compound, space group, theory, largest atomic spin magnetic moment [μ_B], expt.
tetragonal MnLiPO₄, "I4̄, No. 82", LAK, 4.505, "MnLiPO4 (olivine, Pnma): ordered moment 5.2 μB (for Mn, neutron diffraction)"